Computed values

clean GaAs(110), surface As atom (bonded to 3 Ga, and to Al of the adsorbate; 0.2 Å below the adsorbate-free surface's top heavy atom) beside intact adsorbed AlMe2(OiPr), surface coverage 0.74 nm⁻²
functional: r2SCAN on r2SCAN+rVV10 geometries
atoms-in-molecules (AIM) charge on As in the ground state: -0.94 e
final-state Bader charge of As, including the core-hole charge: -0.90 e

clean InAs(110), surface As atom (bonded to H and 3 In; 0.4 Å below the adsorbate-free surface's top heavy atom) beside the adsorbed product of the step NH3 → NH2* + H* (NH3 dissociates at a bond to H), surface coverage 0.64 nm⁻²
functional: r2SCAN on r2SCAN+rVV10 geometries
remark: the product may have lower forms
atoms-in-molecules (AIM) charge on As in the ground state: -0.34 e
final-state Bader charge of As, including the core-hole charge: -0.39 e

clean In0.5Ga0.5As(110), surface As atom (bonded to In, and to 2 O of the adsorbate; 0.5 Å above the adsorbate-free surface's top heavy atom) beside reacted O3 (split into O2 (on As and Ga) and O (on As and Ga)), surface coverage 0.69 nm⁻²
functional: r2SCAN on r2SCAN+rVV10 geometries
remark: the alloy is an ordered stand-in; other products may be lower
atoms-in-molecules (AIM) charge on As in the ground state: 0.89 e
final-state Bader charge of As, including the core-hole charge: 0.88 e